First-principles data

Calculations on PtCo2CuAl4 [I4/mmm, tetragonal] with DFT (PBEsol) yield a cell volume per atom of 12.5 Å3/atom. With r2SCAN meta-GGA, we obtain for V2MnOs [P4/mmm, tetragonal] a cell volume per atom of 12.6 Å3/atom.